Q: What does PBEsol+D3(BJ) give for F3In [R-3c, No. 167]?
A: The mean electron effective mass is 0.49 electron masses.

Q: What does PBEsol+U give for rhombohedral BiFeO3 (under 5 GPa)?
A: The mean electron effective mass is 1.94 electron masses.